Formula & Symmetry & Case & observed & Theory & Remark & Result \\
\hline
FeSi-type RuSi & P213 & electrons & - & r2SCAN with spin–orbit coupling & The undoped crystal's own electrons and holes change the coefficient by 10 μV/K or more up to 10¹⁹ per cm³ at 300 K, up to 10²¹ at 600 K and up to 10²¹ at 900 K, and the second set's often at heavier doping and lower temperature too. Those values hang on the gap, and on giving electrons and holes the same relaxation time. HSE06 gives these bands a gap of 0.64 eV & thermopower at 900 K for a doping level of 1e+18 cm⁻³ -36 uV/K; thermopower at 900 K for a doping level of 1e+19 cm⁻³ -38 uV/K; thermopower at 900 K for a doping level of 1e+20 cm⁻³ -58 uV/K; thermopower at 900 K for a doping level of 1e+21 cm⁻³ -169 uV/K \\
MgFe$_2$O$_4$ & Cmcm & - & MgFe2O4 (magnesioferrite, Fd-3m): refractive index = 2.43 (at 671 nm, natural mineral, lithium light) & r2SCAN+U and HSE06 & - & optical permittivity ε$_{opt}$ 5.12; lattice contribution to the permittivity ε$_{latt}$ 26.8; index of refraction 2.26; birefringence Δn 0.047; R (below E$_g$) 0.150; high-frequency polarizability α$_∞$ 9.44 Å³ per formula unit \\
BaSb2O6 & P-31m & - & - & r²SCAN & - & phonon-induced slope of E$_g$(T) at room temperature without thermal expansion -1.03 meV/K; constant-volume zero-point band-gap renormalisation -515 meV; constant-volume vibrational band-gap renormalisation at room temperature -702 meV \\
LiGaSe$_2$ & Pna2$_1$ & T = 600 K & - & r²SCAN & - & a-axis lattice thermal conductivity of a single 100 nm grain 2.1 W/m·K; κ$_L$ along b in a single 100 nm grain 1.9 W/m·K; c-axis lattice thermal conductivity of a single 100 nm grain 2.3 W/m·K \\
TeO$_3$ & P6$_3$22 & - & - & r²SCAN & - & Te-projected ⟨ω$_{ph}$⟩ 253 cm⁻¹; O-projected ⟨ω$_{ph}$⟩ 473 cm⁻¹ \\
stannite Cu$_2$ZnSnS$_4$ & - & holes & - & HSE06 with spin–orbit coupling & - & thermopower at 900 K for a doping level of 1e+18 cm⁻³ 723 uV/K; thermopower at 900 K for a doping level of 1e+19 cm⁻³ 533 uV/K; thermopower at 900 K for a doping level of 1e+20 cm⁻³ 337 uV/K; thermopower at 900 K for a doping level of 1e+21 cm⁻³ 159 uV/K \\
YTiSi2O7 & C2 & - & - & r2SCAN+U and HSE06 & - & elastic modulus c$_{44}$ 66.6 GPa; elastic modulus c$_{55}$ 93.8 GPa; elastic modulus c$_{66}$ 66.6 GPa; elastic modulus c$_{15}$ -14.7 GPa; elastic modulus c$_{25}$ 40.6 GPa; elastic modulus c$_{35}$ 8.8 GPa \\
wurtzite BP & P63mc & - & - & HSE06 with spin–orbit coupling & - & undoped thermopower at 900 K with ∇T along a -79 uV/K; Seebeck coefficient S$_c$ of the undoped material at 900 K -398 uV/K \\
rock-salt ZrN & Fm-3m & - & - & r²SCAN & - & average self-force constant of Zr 207 N/m; average self-force constant of N 185 N/m \\
MgInGaS$_4$ & I$\bar{4}$ & T = 600 K & - & r²SCAN & - & a-axis lattice thermal conductivity of a single 100 nm grain 2.3 W/m·K; κ$_L$ along b in a single 100 nm grain 2.3 W/m·K; c-axis lattice thermal conductivity of a single 100 nm grain 2.6 W/m·K \\
MgMoO$_4$ & Cmcm & - & - & r²SCAN & - & frequency of the strongest IR mode 773 cm⁻¹; integrated intensity of the strongest infrared absorption band 925 km/mol; total infrared absorption intensity 3822 km/mol; max. polar LO freq. 1010 cm⁻¹ \\
KLaP$_2$S$_6$ & P2$_1$/c & T = 300 K & - & r²SCAN & - & lattice thermal conductivity κ$_L$ 1.1 W/m·K; isotope-pure lattice thermal conductivity (LTC) 1.1 W/m·K; κ$_L$ at 100 nm grain size 0.86 W/m·K; lattice thermal diffusivity 0.77 mm²/s; volumetric heat capacity at constant volume 1.44 MJ/(m³ K); heat-capacity-weighted anharmonic linewidth (% of frequency) 2.5 \\
Na$_2$Si$_2$O$_5$ & P2$_1$/c & electrons & - & r2SCAN with spin–orbit coupling & - & maximum S²σ/τ at room temperature 2.9 ×10¹⁰ W/(m K² s); maximum S²σ/τ at 600 K 8.6 ×10¹⁰ W/(m K² s); maximum S²σ/τ at 900 K 15 ×10¹⁰ W/(m K² s) \\
Nb$_3$S$_4$ & P6$_3$/m & T = 600 K & - & r²SCAN & - & median mean free path of heat carriers 19 nm; median velocity of the phonons responsible for heat conduction 2.8 km s⁻¹; median phonon lifetime (heat-carrying modes) 6.5 ps \\
CaSc$_2$O$_4$ & Fd$\bar{3}$m & T = 300 K & - & r²SCAN & - & ω at 50% κ$_{ph}$ accumulation 84 cm⁻¹; ω at 90% κ$_{ph}$ accumulation 239 cm⁻¹ \\
YWN$_3$ & P2$_1$/m & T = 300 K & - & r²SCAN & - & 50% thermal conductivity accumulation frequency at 100 nm grain size 89 cm⁻¹; 90% thermal conductivity accumulation frequency at 100 nm grain size 253 cm⁻¹ \\